Simulation summary

Calculations on Cu2Co2TiSnSe8 [C2/m, No. 12] with PET-OMat-S (machine-learned potential) (remark: doubtful: the cell and its end members may not have kept one structure) yield an enthalpy of mixing ΔH_mix from the Imma end members CuCoSnSe4 and CuCoTiSe4 of 4.267 meV atom⁻¹.